DFT results

At the optB88-vdW//rev-vdW-DF2 level, MoCl5 on Mo(321) with 7.2 preadsorbed CO per nm² (surface cell area 1.11 nm²) (remark: the same calculation in rev-vdW-DF2 missed its lab check on clean surfaces; the layer rearranges into a higher form than its reference, and a lower one may exist; it may split as it lands; an adsorbed state may be short-lived) shows an E_ads − E_ads(clean surface), positive if weaker of 2.46 eV.
According to ωB97X-D3(BJ), gaseous Hf(N(CH3)2)3(SiHCl2) has a total dipole moment of 5.49 D.
At the TASK level, HfOsGe (P-62m, no. 189) (remark: not checked against measurements; the lattice has imaginary phonons at 295 K in one or more functionals) shows a ballistic-limit conductance per cross-sectional area, current crossing the (0001) plane of 0.753 ×10¹⁵ S/m², a ballistic-limit conductance per cross-sectional area, current crossing the (10-10) plane of 0.230 ×10¹⁵ S/m², a ballistic-limit conductance per cross-sectional area, current crossing the (11-20) plane of 0.229 ×10¹⁵ S/m², a ballistic-limit conductance per cross-sectional area, current crossing the (10-11) plane of 0.654 ×10¹⁵ S/m² and a mean ballistic G/A, averaged over all planes of 0.464 ×10¹⁵ S/m².
At the DFT (r2SCAN) level, Sb_Ga in gallium antimonide-I (charge 0, atom: Ga with 4 Sb at 2.65 Å, 4.4 Å from the defect) shows a ground-state partial charge on gallium from Bader analysis of 0.32 e and a defect-induced change in the Bader charge on gallium of 0.01 e.